[SevenNet-l3i5 (machine-learned potential)] triclinic Hg₂Ge₂PAs₃ (space group P1, #1): enthalpy of formation = 0.0 eV atom⁻¹
[PBEsol] Ni2Ag3 (space group I4/mmm): enthalpy of formation = 0.1 eV atom⁻¹
[PET-MAD-S 1.6 (machine-learned potential)] GaZr₂C MAX phase: enthalpy of formation = -0.9 eV atom⁻¹
[RPA@r2SCAN] orthorhombic ZnCaO₂ (space group Pmmn, #59): enthalpy of formation = -2.4 eV atom⁻¹
[revTPSS] cubic NbAlMg₂O₆ (space group Fm3̄m, #225): enthalpy of formation = -2.4 eV atom⁻¹
[PET-OMat-S (machine-learned potential)] monoclinic Ru₇Co₃ (space group C2/m, #12): enthalpy of formation = 0.2 eV atom⁻¹
[HSE06] AgSn2Te3 (space group Immm) (remark: doubtful: it includes the strain energy of another functional's geometry): enthalpy of formation = -0.2 eV atom⁻¹
[MACE-MPA-0+D3(BJ) (machine-learned potential)] orthorhombic ordered Sn₀.₅Si₀.₅O₂ (space group Pmmm, #47): enthalpy of formation = -2.2 eV atom⁻¹
[TM] BaPbUCoO6 (space group P4/nmm) (remark: doubtful: it includes the strain energy of another functional's geometry): enthalpy of formation = -2.3 eV atom⁻¹
[PET-OMat-S (machine-learned potential)] trigonal HfW₂S₅Te (space group P3m1, #156) (remark: doubtful: it includes the strain energy of another functional's geometry): enthalpy of formation = -0.8 eV atom⁻¹
[optPBE-vdW] C12H16Cl2AuN4O2 (space group P-1) (remark: doubtful: it includes the strain energy of another functional's geometry): enthalpy of formation = -0.2 eV atom⁻¹
[LDA] orthorhombic ordered GaSb₀.₅As₀.₅ (space group Ima2, #46) (remark: doubtful: it includes the strain energy of another functional's geometry): enthalpy of formation = -0.1 eV atom⁻¹
[PET-OMat-S (machine-learned potential)] tetragonal Pt₄Fe₃Si (space group I4/mmm, #139): enthalpy of formation = -0.3 eV atom⁻¹
[HSE06] hexagonal Sn₄B₂TeSe (space group P6̄m2, #187): enthalpy of formation = 0.4 eV atom⁻¹
[r2SCAN+D3(BJ)] monoclinic PtSeS (space group Pm, #6), Pm order with 50% unlike pairs: enthalpy of formation = -0.5 eV atom⁻¹
[r2SCAN] Hf6NiGa2 (space group P-62m): enthalpy of formation = -0.4 eV atom⁻¹
[r2SCAN] tetragonal Ru₂YAsP (space group I4mm, #107): enthalpy of formation = -1.0 eV atom⁻¹
[rev-vdW-DF2] trigonal MoWSn₂Te₈ (space group P3m1, #156): enthalpy of formation = 0.0 eV atom⁻¹
[r2SCAN] monoclinic NbInO₄ (space group C2/c, #15): enthalpy of formation = -2.5 eV atom⁻¹
[HSE06] orthorhombic Sb₃NbO₇ (space group C222₁, #20) (remark: doubtful: it includes the strain energy of another functional's geometry): enthalpy of formation = -1.6 eV atom⁻¹
[r2SCAN] Al2Sc3Ga2N7 (space group I4mm): enthalpy of formation = -1.3 eV atom⁻¹
[HSE06] tetragonal TiMg₂O₄ (space group P4₁22, #91): enthalpy of formation = -3.1 eV atom⁻¹ [experimental value: TiMg2O4 (Fd-3m): formation enthalpy = -2164 kJ/mol (298 K)]
[r2SCAN-L] trigonal Nb₂PbS₆ (space group P3̄1m, #162) (remark: doubtful: it includes the strain energy of another functional's geometry): enthalpy of formation = -0.9 eV atom⁻¹
[MS1] orthorhombic POBr₃ (space group Aem2, #39) (remark: doubtful: it includes the strain energy of another functional's geometry): enthalpy of formation = -0.8 eV atom⁻¹ [experimental value: POBr3 (Pnma): formation enthalpy = -109.6 kcal/mol (298 K)]